DFT results

formula, symmetry, case, method, substitution energy E_sub [eV]
Ga5Al3As6Sb2, "Pm, #6", "Sn_Sb defect (next to 1 Al and 3 Ga), 1-in-4 replacement", PET-OMAD-S (machine-learned potential), 0.82